Computed values

| compound | space group | case | theory | remark | result |
|---|---|---|---|---|---|
| Zn2(AsO4)(OH) | Pnnm | - | r²SCAN | - | mean phonon frequency (Zn) 172 cm-1; mean phonon frequency (H) 1697 cm-1; mean phonon frequency (As) 332 cm-1; mean phonon frequency (O) 454 cm-1 |
| Ba₂ZnBiSb | Cmc2₁ | - | r2SCAN+SOC | The undoped crystal's own electrons and holes change the coefficient by 10 μV/K or more up to 10¹⁸ per cm³ at 300 K, up to 10¹⁹ at 600 K and up to 10¹⁹ at 900 K, and the second set's often at heavier doping and lower temperature too. Those values, of which some even have their sign reversed, hang on the gap, and on giving electrons and holes the same relaxation time. r2SCAN usually makes a gap too narrow. HSE06 gives these bands a gap of 0.25 eV | undoped carriers of each sign (300 K) 1.3e+17 per cm³; undoped carriers of each sign (600 K) 2.1e+18 per cm³; undoped carriers of each sign (900 K) 9.2e+18 per cm³ |
| Ba₂Cu(BO₃)₂ | C2/m | 600 K | r²SCAN | - | median free path (heat carriers) 5.0 nm; median speed (heat carriers) 2.4 km/s; median lifetime (heat carriers) 2.2 ps |
| rock-salt YAs | Fm-3m | - | r²SCAN | - | resistivity rise at 300 K 0.37 % per K; resistivity at 77 K 4.7 μΩ cm; resistivity of 8nm wire along best of three axes at 300 K 140 μΩ cm; current weighted mean free path at 300 K 28 nm; Drude lifetime at 300 K 43 fs; electronic thermal conductivity by Wiedemann Franz at 300 K 19 W/(m K) |
| epsilon-iron(III) oxide-hydroxide | - | 600 K | r2SCAN+U | - | frequency below which heat is carried in 100 nm grains (50%) 127 cm-1; frequency below which heat is carried in 100 nm grains (90%) 309 cm-1 |
| phosphoryl nitride (PON) | Cc | mobile holes (h⁺) | r2SCAN+SOC | - | highest power factor over relaxation time (300 K) 11 ×10¹⁰ W/(m K² s); highest power factor over relaxation time (600 K) 31 ×10¹⁰ W/(m K² s); highest power factor over relaxation time (900 K) 47 ×10¹⁰ W/(m K² s) |
| Ag₄(SO₄)Te | P2₁3 | conduction electrons | HSE06+SOC | - | Seebeck coefficient at 600 K (doping 1e+18 per cm³) -445 μV/K; Seebeck coefficient at 600 K (doping 1e+19 per cm³) -252 μV/K; Seebeck coefficient at 600 K (doping 1e+20 per cm³) -93 μV/K |
| K₄Au₆S₅ | P6̄2c | - | r2SCAN+rVV10 and r2SCAN | signs depend on the cell's orientation | piezoelectric stress coefficient (e11) -0.07 C/m² |
| FeB-type titanium monoboride | - | - | r²SCAN | - | superconducting temperature at other mu star (0.10) 0.16 K; superconducting temperature at other mu star (0.16) 0.00 K |
| Cu3TaTe2Se2 | Cmm2 | - | r2SCAN and r2SCAN+rVV10 | - | refractive indices for light polarised (along a) 2.869; refractive indices for light polarised (along b) 2.759; refractive indices for light polarised (along c) 2.766 |
| AgGeSiP₃ | Cm | - | HSE06+SOC | - | undoped carriers of each sign (300 K) 3.5e+16 per cm³; undoped carriers of each sign (600 K) 2.4e+18 per cm³; undoped carriers of each sign (900 K) 1.4e+19 per cm³ |
| barium trisulfide (BaS₃) | P4̄2₁m | conduction electrons | HSE06+SOC | - | Seebeck coefficient at 300 K (doping 1e+18 per cm³) -503 μV/K; Seebeck coefficient at 300 K (doping 1e+19 per cm³) -306 μV/K; Seebeck coefficient at 300 K (doping 1e+20 per cm³) -127 μV/K; Seebeck coefficient at 300 K (doping 1e+21 per cm³) -43 μV/K |
| Sr₂Cu₂ZrS₅ | C2/m | - | HSE06+SOC | - | undoped carriers of each sign (600 K) 1.1e+16 per cm³; undoped carriers of each sign (900 K) 4.6e+17 per cm³ |
| chalcopyrite silver aluminum disulfide | - | mobile holes (h⁺) | HSE06+SOC | - | Seebeck coefficient at 300 K (doping 1e+18 per cm³) 743 μV/K; Seebeck coefficient at 300 K (doping 1e+19 per cm³) 545 μV/K; Seebeck coefficient at 300 K (doping 1e+20 per cm³) 349 μV/K; Seebeck coefficient at 300 K (doping 1e+21 per cm³) 163 μV/K |
| Ba2NiPtO6 | P-3m1 | - | HSE | - | electronic permittivity 4.86; refractive index 2.20; birefringence 0.602; reflectance below the gap 0.141; electronic polarisability 19.2 Å³ per formula unit |
| InSbS₄ | P2/m | - | r2SCAN+SOC | The undoped crystal's own electrons and holes change the coefficient by 10 μV/K or more up to 10¹⁸ per cm³ at 600 K and up to 10¹⁹ at 900 K, and the second set's often at heavier doping and lower temperature too. Those values, of which some even have their sign reversed, hang on the gap, and on giving electrons and holes the same relaxation time. r2SCAN usually makes a gap too narrow. HSE06 gives these bands a gap of 1.13 eV | undoped Seebeck coefficient (300 K) -133 μV/K; undoped Seebeck coefficient (600 K) -124 μV/K; undoped Seebeck coefficient (900 K) -151 μV/K |
| Ta2Ir2InSb | I-42d | - | r²SCAN | - | mean phonon frequency (Ta) 143 cm-1; mean phonon frequency (Ir) 146 cm-1; mean phonon frequency (In) 158 cm-1; mean phonon frequency (Sb) 171 cm-1 |
| CaGeSe₂ | Pm | conduction electrons | r2SCAN+SOC | The undoped crystal's own electrons and holes change the coefficient by 10 μV/K or more up to 10¹⁸ per cm³ at 900 K, and the second set's often at heavier doping and lower temperature too. Those values hang on the gap, and on giving electrons and holes the same relaxation time. r2SCAN usually makes a gap too narrow. HSE06 gives these bands a gap of 1.05 eV | Seebeck coefficient at 300 K (doping 1e+18 per cm³) -372 μV/K; Seebeck coefficient at 300 K (doping 1e+19 per cm³) -188 μV/K; Seebeck coefficient at 300 K (doping 1e+20 per cm³) -68 μV/K |
| GdY7O12 | I212121 | - | r²SCAN | - | mean on site force constant (Gd) 252 N/m; mean on site force constant (Y) 245 N/m; mean on site force constant (O) 162 N/m |
| T2-MgAl₂C₂ | - | - | r²SCAN | - | highest phonon frequency 839 cm-1; highest longitudinal phonon frequency at gamma 839 cm-1; mean phonon frequency 434 cm-1; Debye temperature of the mean phonon frequency 832 K; widest phonon gap 0 cm-1; zero point energy 80.6 meV/atom |
| BaPb | Cmcm | conduction electrons | r2SCAN+SOC | The undoped crystal's own electrons and holes change the coefficient by 10 μV/K or more up to 10²¹ per cm³ at 300 K, up to 10²¹ at 600 K and up to 10²¹ at 900 K, and the second set's often at heavier doping and lower temperature too. Those values hang on the overlap, and on giving electrons and holes the same relaxation time. r2SCAN can close a real gap. HSE06 gives these bands no gap | Seebeck coefficient at 900 K (doping 1e+18 per cm³) -23 μV/K; Seebeck coefficient at 900 K (doping 1e+19 per cm³) -23 μV/K; Seebeck coefficient at 900 K (doping 1e+20 per cm³) -24 μV/K; Seebeck coefficient at 900 K (doping 1e+21 per cm³) -35 μV/K |
| Na₂(H₂SeO₃)(SeO₄)·H₂O | Cmc2₁ | - | r²SCAN | - | refractive indices for light polarised (along a) 1.628; refractive indices for light polarised (along b) 1.595; refractive indices for light polarised (along c) 1.585 |
| MgNiAl₄O₈ | R3m | - | r2SCAN+U and HSE06 | signs depend on the cell's orientation | piezoelectric stress coefficient (e15) -0.21 C/m²; piezoelectric stress coefficient (e22) 0.26 C/m²; piezoelectric stress coefficient (e31) -0.12 C/m²; piezoelectric stress coefficient (e33) 0.39 C/m² |
| GdPdBi | F4̄3m | 600 K | r2SCAN+rVV10 | - | cubic forces at classical thermal displacements percent of harmonic 24; four phonon percent of heat carrying phonons scattering 14; tunnelling percent of conductivity 2 |